Calculated properties

r2SCAN meta-GGA predicts that the yttrium scandium oxide YScO3 (R-3, no. 148) has a volume of 13.0 Å³/atom.